formula, symmetry, case, method, largest moment of an atom by r2SCAN+U+V [μB]
Fe3Se2S4, P2_1/c, element: Fe, r2SCAN+U+V (U and V by linear response), 0.00